Computed values

- CuMg₂₄Cd₆GaS₃₂ [P4̄3m]: r2SCANh computed energy gap including spin-orbit interaction 2.09 eV, ρ_calc 2.75 g cm⁻³, energy relative to the most stable decomposition products 39 meV atom⁻¹
- SbTe₂(0001) slab [P3̄m1]: r2SCAN+D4 electron work function 5.2 eV
- BaNi2B2 [Cmcm]: r²SCAN computed energy band gap 0.0 eV
- InGa₃Sb₃As [P6₃mc]: r2SCAN+rVV10 magnetization M 0.0 μB/atom
- La₂W₂O₉ [P2₁/c]: r²SCAN computed energy band gap 3.7 eV
- PrIF2 [P-3m1]: r2SCAN+rVV10 ΔHf -3.4 eV atom⁻¹
- ScAl₃C₃ [P6₃/mmc]: r2SCANh ΔHf -0.5 eV atom⁻¹
- Bi₂MgO₄ [P4/ncc]: GGA-PBEsol volume 14 A^3/atom
- Ti₃VO₆ [R3̄], double counting: following, kelvin: 1000, wavelength: 633: r2SCAN+DMFT at 1000 K with no U on the anions PM-phase bandgap Eg in the DMFT calculation of optical spectra 0.0 eV, DMFT-calculated reflectivity R at λ = 633 nm 29 %, optical absorption coefficient α at λ = 633 nm (DMFT) 28.4 per μm, DMFT optical conductivity integrated up to 0.5 eV, normalized to the band-structure value 70 %, DMFT solar absorptance of a flat metal surface 66 %, DMFT luminous transmittance of a 10 nm thick metallic film 74 %
- W2As4S7 [R3]: r2SCAN+rVV10 ρ_calc 4.76 g cm⁻³, energy relative to the most stable decomposition products 32 meV atom⁻¹, cohesive energy 4.36 eV atom⁻¹
- BaSrTaNbO₇ [Cm]: r²SCAN K0 123 GPa
- Na2PtCuAl4Ge2 [P4/nmm]: r²SCAN magnetization M 0.0 μB/atom
- CsRb₂VSe₃S(010) slab [Pnma]: the study of adsorption in HSE06+D4 (starting from r2SCAN+rVV10's structures) H* adsorption energy ΔE_ads (hybrid DFT, HSE06+D4) 0.14 eV
- CsZr₄N₅ [R3̄m]: GGA-PBEsol magnetization M 0.0 μB/atom
- Na2GaAlO4 [Pc]: r2SCAN+rVV10 ΔHf -2.5 eV atom⁻¹
- Mg(CN)2 [P-43m]: r²SCAN volume 24 A^3/atom
- Ag₂CdGeSeS₃ [Pc]: r²SCAN hydrogenic donor binding energy 23.4 meV, aB* of a hydrogen-like donor 31.9 Å, effective static dielectric constant seen by a point charge 9.6
- Gd3TaO4N2 [Cmc21], (110) surface: r²SCAN surface energy γ 1.0 J m-2
- Cu₆AuO₈ [P2/m]: r²SCAN (remark: the magnetic order is undecided) maximum local moment m_max 0.56 μB, saturation magnetisation μ_0M_s 0.00 T, absolute DOS spin polarization at EF 9 %, energy change from FM to the most stable non-FM ordering -36 meV per magnetic atom
- IrPt₄Cu₇Au₂Ga₂ [P2/m]: r²SCAN K0 192 GPa
- Cs3RbTlAl3S8 [P-1]: r²SCAN computed energy band gap 2.0 eV
- La3Ge2Si [Cmcm]: r²SCAN volume 27 A^3/atom
- Co₅Ru₃Al₂ [P4/mmm]: r²SCAN ρ_calc 8.83 g cm⁻³, cohesive energy 5.21 eV atom⁻¹, density of states at the Fermi energy 0.501 per eV per atom
- Ag₂HgSnSe₂S₂ [C2]: G0W0 with spin-orbit coupling computed energy band gap 0.5 eV